- La2CuZnSi2 (P-6m2): PET-OMAD-S (machine-learned potential) average volume per atom 21.1 Å3/atom
- NaBaLaCl6 (P3): HSE06 average volume per atom 26.4 Å3/atom